We ran PET-MAD-S 1.6+D3(BJ) (machine-learned potential) on ordered WS₀.₅Se₁.₅ (P3m1, No. 156) ((0001) biaxial strain, ε = +1.5%) and found that its energy relative to the unstrained cell is 7.041 meV/atom and its mean in-plane stress, positive in tension is 3.663 GPa. We ran MACE-MPA-0 (machine-learned potential) on InAuO₂ (P3m1, No. 156) and found that its volume is 18.1 Å³/atom.